Computed values

| Crystal | Case | Functional | Remark | Result |
|---|---|---|---|---|
| a free-standing (100) film of 6 cation layers cut from body-centred tetragonal (P42/mnm) GaN | indexed on a 5.5 × 5.5 × 3.2 Å cell, 2×1 cell, with 4 H2O taken up on each face per 35 Å² cell | r²SCAN+rVV10 | not checked against measurements | mean cation–N bond length for 4-coordinate N at the surface 1.94 angstrom; average Bader charge of surface N_4c -1.62 e; mean surface M–(μ_1-NH3) distance 2.33 angstrom; mean Bader charge qB of surface NH3 ligands bound to 1 metal centre 0.04 e; mean cation–O bond length for 3-coordinate O at the surface 1.88 angstrom; average Bader charge of surface O_3c -1.32 e |
| substrate-free Hf0.5Zr0.5O2 film with a thickness of 8 cation layers, cut parallel to the (011) plane of the polar Pca21 crystal | P along c, Hf and Zr ordered on alternate planes, 1 NH substituted for as many O per 37 Å² on each face | r²SCAN+rVV10 | not checked against measurements; it may have no barrier to the lower form; only metastable | mean N–cation bond length, N with CN = 4 (cations), inside the film 2.12 angstrom; average net Bader charge of nitrogen atoms bonded to 4 cations within the film -1.67 e |